When polar orthorhombic (Pca21) Hf0.5Zr0.5O2 with Y on 6.25% of the cation sites and H on 3.12% of the anion sites (stress-free, Hf15Zr15Y2O62H2 SQS supercell, one configuration) is calculated with PBEsol (remark: not checked against measurements), the unit-cell edge length a is 5.248 angstrom, the cell length b is 5.047 angstrom and the lattice constant c is 5.076 angstrom.

We ran r2SCAN on a Ga atom (with a share of the trapped electrons; neighbours O at 1.88, 1.92 and 1.98 Å; nearest metal Ga at 2.47 Å; 1.63 Å from the defect) at an O vacancy (charge 0; the missing O was bonded to 1 In and 2 Ga; nearest metals Ga at 1.6 Å, Ga at 1.6 Å, In at 2.9 Å, Ga at 3.1 Å and Zn at 3.1 Å) in amorphous In-Ga-Zn-O (In:Ga:Zn = 1:2:1) (remark: such values missed their lab check; a learned potential made the glass) and found that its ⁷¹Ga quadrupole coupling constant (C_Q) is -27.3 MHz and its EFG tensor asymmetry is 0.86.